DD-PBE0 on HSE06 geometries gives the iron-indium pair (Fe_i–In_Si) in diamond cubic elemental silicon (charge 0, spin 3/2, about C2v symmetry, nucleus: Si with 4 Si at 2.34 to 2.41 Å and 1 Fe at 2.78 Å, 2.78 Å from the atom with the most spin, mean of 4 alike) an atomic spin population (Voronoi partitioning) of -0.009 electrons.